Calculated properties

With HSE06 hybrid DFT, we obtain for SnGe$_5$Se$_{12}$ [C2] (remark: doubtful: it includes the strain energy of another functional's geometry) a mixing enthalpy with respect to Fdd2 GeSe$_2$ and Fdd2 SnSe$_2$ of -1.503 meV/atom.